Computed values

We ran r2SCAN+D3(BJ) on Bi₄Sb₄Se₆TeS₅ in #6 (remark: doubtful: it includes the strain energy of another functional's geometry) and found that its Bi₂Sb₂Se₃Te₃–Bi₂Sb₂Se₃S₃ mixing energy (R3m endmembers as reference) is 7.467 meV atom⁻¹.